First-principles data

1. diffusion of Cl along the fcc Ag Σ5 (210)[001] symmetric tilt GB: r2SCAN meta-GGA (remark: this method missed its lab check) energy of the segregated solute minus that at its most stable site in bulk Ag -0.64 eV